Simulation summary

Task: estimate the DFT (r2SCAN) result for CrB-type titanium monoboride.
Answer: plasma frequency 4.73 eV, root-mean-square Fermi velocity 4.42 ×10⁵ m/s, figure of merit ρ0λ 9.96 ×10⁻¹⁶ Ω m², plasma frequency along the direction where it is lowest 3.40 eV, ωp,max 6.37 eV and resistivity–mean free path product along the best axis 5.48 ×10⁻¹⁶ Ω m²

Q: What does DFT (r2SCAN) give for P3Pd2Pt2Sr2 in I-4m2?
A: The plasma frequency is 3.27 eV, the root-mean-square Fermi velocity is 4.97 ×10⁵ m/s, the figure of merit ρ0λ is 23.7 ×10⁻¹⁶ Ω m², the plasma frequency along the direction where it is lowest is 1.85 eV, the ωp,max is 3.78 eV and the resistivity–mean free path product along the best axis is 18.1 ×10⁻¹⁶ Ω m².

Task: estimate the DFT (r2SCAN) result for Al2CaCu2 in I4/mmm.
Answer: plasma frequency 6.44 eV, root-mean-square Fermi velocity 7.91 ×10⁵ m/s, figure of merit ρ0λ 9.97 ×10⁻¹⁶ Ω m², plasma frequency along the direction where it is lowest 6.33 eV, ωp,max 6.65 eV and resistivity–mean free path product along the best axis 9.78 ×10⁻¹⁶ Ω m²

Q: What does DFT (r2SCAN) give for Li8O11Rh4 in P1?
A: The plasma frequency is 0.50 eV, the root-mean-square Fermi velocity is 0.63 ×10⁵ m/s, the figure of merit ρ0λ is 130 ×10⁻¹⁶ Ω m², the plasma frequency along the direction where it is lowest is 0.32 eV, the ωp,max is 0.66 eV and the resistivity–mean free path product along the best axis is 84.2 ×10⁻¹⁶ Ω m².

Task: estimate the DFT (r2SCAN) result for AlGe3Ir4Sr2 in P-4m2.
Answer: plasma frequency 3.90 eV, root-mean-square Fermi velocity 5.30 ×10⁵ m/s, figure of merit ρ0λ 17.6 ×10⁻¹⁶ Ω m², plasma frequency along the direction where it is lowest 2.88 eV, ωp,max 4.32 eV and resistivity–mean free path product along the best axis 14.4 ×10⁻¹⁶ Ω m²

Q: What does DFT (r2SCAN) give for actinium dihydride in Fm-3m?
A: The plasma frequency is 4.07 eV, the root-mean-square Fermi velocity is 6.15 ×10⁵ m/s and the figure of merit ρ0λ is 18.7 ×10⁻¹⁶ Ω m².

Q: What does DFT (r2SCAN) give for B2Co5NbSc2 in P4/mbm?
A: The plasma frequency is 2.65 eV, the root-mean-square Fermi velocity is 3.06 ×10⁵ m/s, the figure of merit ρ0λ is 24.6 ×10⁻¹⁶ Ω m², the plasma frequency along the direction where it is lowest is 1.92 eV, the ωp,max is 3.71 eV and the resistivity–mean free path product along the best axis is 15.1 ×10⁻¹⁶ Ω m².

Q: What does DFT (r2SCAN) give for dititanium oxide in Cmcm?
A: The plasma frequency is 3.11 eV, the root-mean-square Fermi velocity is 3.63 ×10⁵ m/s, the figure of merit ρ0λ is 19.9 ×10⁻¹⁶ Ω m², the plasma frequency along the direction where it is lowest is 2.16 eV, the ωp,max is 3.63 eV and the resistivity–mean free path product along the best axis is 16.1 ×10⁻¹⁶ Ω m².